Simulation summary

formula; symmetry; system; method; remark; isotropic hyperfine constant a(²⁹Si) [MHz]; anisotropic ²⁹Si hyperfine constant b (A∥ = a + 2b) [MHz]
4H-silicon carbide; -; complex of a silicon-on-carbon antisite defect and substitutional fluorine on the carbon site, 4H polytype, charge 0, spin 1/2, on the quasi-cubic site of C and the quasi-cubic site of C, about C1 symmetry, nucleus: Si with 2 C at 1.88 to 1.91 Å and 2 Si at 2.21 to 2.45 Å, 3.21 Å from the atom with the most spin; r2SCAN on HSE06 geometries; the isotropic part lacks core polarization; -65.6; -4.33
diamond cubic Si; Fd-3m; Ga on Si's site next to interstitial Cr, charge 0, spin 5/2, about C3v symmetry, nucleus: Si with 4 Si at 2.35 to 2.36 Å, 4.55 Å from the atom with the most spin, mean of 3 alike; HSE; the isotropic part lacks core polarization; -2.68; -0.19